First-principles data

[PBEsol] CSi₆V₁₀ (P3̄1m, no. 162), substitutional W impurity at the vanadium site (W(V)) (site 3 of 3), 1 out of 20: substitution energy = 0.5 eV
[r2SCAN+D3(BJ)] Br₃Hg₂Te (P2₁/c, no. 14), neutral Li interstitial defect (Liᵢ), 24-site supercell: net spin moment of the cell = 1 μB, largest spin moment on one atom = 0.310 μB
[HISS] Pt2In3 (P-3m1), Au substituting for Pt, 1 in 18: density of states within about 0.4 eV of the Fermi level = 0.174 states/eV per atom
[HSE06] cesium bismuth fluoride (Cs₂BiF₆) (P3̄m1, no. 164), (101̄0) surface, slab thickness = 11.2 Å: calculated band gap = 0.0 eV
[r2SCAN] Ni6Pd2Sn3Sb (Pmm2): volume = 16 Å³/atom
[r2SCAN] As₂In₃Sb (Pmm2, no. 25), substitutional Se impurity at the As site (SeAs) (site 2 of 3), 12.5% Se substitution: calculated gap between filled and empty levels = 0.000 eV
[mBJ] c-Zr3N4 (I-43d), Rh substituting for Zr, 16.7% Rh: calculated widest gap near the Fermi level = 0.286 eV, calculated gap between filled and empty levels = 0.275 eV; vs lab value: undoped Zr3N4 (cubic Th3P4 type, I-43d): band gap = 1.6 eV (direct; spectroscopy combined with theory, soft X-ray spectroscopy)
[vdW-DF-cx] CaRhZn intermetallic (C2/m, no. 12): density of states within about 0.4 eV of the Fermi level = 0.554 states/eV per atom
[r2SCAN] Ti₃MoCu₂ intermetallic (P4/mmm, no. 123): formation energy = -0.1 eV/atom
[MS2] B₄Ga₃P₇ (I4̄m2, no. 119), substitutional Al impurity at the B site (AlB) (site 1 of 2), 25% Al substitution: calculated widest gap near the Fermi level = 0.772 eV, calculated gap between filled and empty levels = 0.772 eV
[PBEsol+SOC] strontium gadolinium oxide (SrGd₂O₄) (Fd3̄m, no. 227), substitutional Pb impurity at the Sr site (PbSr), 1 out of 4 (remark: doubtful): net spin moment of the cell = 55.63 μB, largest spin moment on one atom = 6.728 μB, largest orbital moment on one atom, in size = 0.017 μB
[PBEsol] Re2SSeTe2, Po substituting for S in a sheet, 1 in 6 (remark: doubtful: the cell isn't fully relaxed): substitution energy = 1.5 eV
[r2SCAN+D3(BJ)] strontium tin iodide (Sr₂SnI₆) (R3̄m, no. 166), neutral H interstitial defect (Hᵢ), 36-site supercell: largest shift of a host atom = 0.213 Å
[r2SCAN] Zr3HfTi2Pd6 (Cmmm): mean distance from Hf to its 8 nearest neighbours = 2.734 Å
[rVV10] HfS₃SeSn (P1̄, no. 2), substitutional Cl impurity at the S site (ClS) (site 1 of 3), 1 out of 12: substitution energy = -0.4 eV
[DD-PBE0] chalcopyrite CGSe, substitutional As impurity at the Ga site (AsGa), 1 out of 8: calculated widest gap near the Fermi level = 0.894 eV, calculated gap between filled and empty levels = 0.894 eV; vs lab value: undoped CuGaSe2 (I-42d): band gap = 1.63 eV
[r2SCAN+D3(BJ)] HfS₆Se₄Sn₄ (P3m1, no. 156), neutral vacancy on the Se sublattice (VSe) (site 3 of 4), 45-site supercell: mean outward shift of the defect site's first shell of neighbours = 0.043 Å, largest shift of a host atom = 0.583 Å
[HISS] Sc6PtBi2 (P31m): density of states within about 0.4 eV of the Fermi level = 0.783 states/eV per atom
[HSE06] ZrTa₂Nb₃ intermetallic (P4/mmm, no. 123), (110) surface, slab thickness = 7.0 Å: work function = 4.7 eV
[r2SCAN] copper nickel oxide (Cu₂NiO₃) (Pmmn, no. 59), (100) surface, slab thickness = 7.9 Å (remark: not the ground state): electron affinity = 4.6 eV
[HSE06] TaRh3, (0001) film, about 11 Å thick, with Ni for the outermost Rh: density of states within about 0.2 eV of the Fermi level = 0.478 states/eV per atom
[r2SCAN] TiMoAl₂ intermetallic (Imm2, no. 44), (010) surface, slab thickness = 6.3 Å: mean distance to the nearest neighbour = 2.647 Å, distance between the film's outermost nuclei = 4.492 Å, shortest distance between two atoms = 2.513 Å
[r2SCAN] Mg3Zn8Sn (P3m1), neutral Mg-on-Zn antisite (site 2 of 4), 36-atom cell: density of states within about 0.4 eV of the Fermi level = 0.276 states/eV per atom
[optB88-vdW] hafnium zirconium nitride (Hf₆Zr₂N) (Fm3̄m, no. 225), (111) surface, slab thickness = 5.1 Å (remark: doubtful: it includes the strain energy of another functional's geometry): surface energy = 1.9 J/m2
[HSE06] GaBNP (P3m1), (11-20) surface, 9.5 Å film: electron affinity = 3.4 eV
[PBEsol] Mg₆Pd₅Sn intermetallic (Immm, no. 71), (001) surface, slab thickness = 13.3 Å: surface energy = 1.2 J/m2
[HSEsol] NbV₄Mn₅ intermetallic (P4/mmm, no. 123), (101) surface, slab thickness = 11.3 Å (remark: doubtful: it includes the strain energy of another functional's geometry): surface energy = 4.0 J/m2
[HSE06] Cl₂Fr₄O, (100) film, around 14 Å in thickness, indices relative to the ordered structure's axes, outermost Fr exchanged for Rb: calculated smallest direct gap = 1.355 eV
[PBEsol] yttrium nickel antimonide (Y₆NiSb₂) (P6̄2m, no. 189), neutral Y self-interstitial (Yᵢ), 27-site supercell (remark: doubtful): net spin moment of the cell = 0.000 μB
[HSE06] SrRuSn3 (I4mm), (100) surface, 4.8 Å film: density of states within about 0.2 eV of the Fermi level = 0.565 states/eV per atom
[LDA] copper vanadium sulfide (Cu₃VS₄) (I4̄2m, no. 121), substitutional Ti impurity at the vanadium site (Ti(V)), 1 out of 4 (remark: doubtful: it includes the strain energy of another functional's geometry): substitution energy = -0.9 eV
[HSE06] HfS₆Se₂Sn₃ (C2/m, no. 12), neutral F interstitial defect (Fᵢ), 24-atom supercell, elemental reference states (remark: doubtful: it includes the strain energy of another functional's geometry): formation energy = -1.9 eV